Compound	Space group	Case	Functional	Remark	²⁹Si a_iso [MHz]	Anisotropic part b of the silicon-29 hyperfine interaction (where A∥ = a + 2b) [MHz]
4H-SiC	-	O–S complex (OC–SC), 4H polytype, charge +1, spin 1/2, on the hexagonal site of C and the hexagonal site of C, about C1 symmetry, nucleus: Si with 1 O at 1.81 Å and 3 C at 1.84 to 1.87 Å, with the most spin	PBEsol on HSE06 geometries	probably depends on the cell's size; sensitive to the k-mesh; rough, as it's sensitive to the k-mesh; the isotropic part lacks core polarization	-12.3	-9.63
diamond cubic Si	#227	Cu in an interstitial position (Cu_i), charge 0, spin 1/2, about Td symmetry, nucleus: Si with 4 Si at 2.36 Å, 4.69 Å from the atom with the most spin, mean of 4 alike	DFT-HSE06	probably depends on the cell's size; the isotropic part lacks core polarization	-25.7	-0.34